Calculations on SnGeSe4 (space group P-3m1) with r2SCAN+rVV10 yield a DOS within ~0.4 eV of E_F of 0.249 states/eV per atom. Calculations on the (111) surface of L12 Cu3Au (space group Pm-3m) (4.3 Å film) with WC yield a surface formation energy of 1.70 J/m².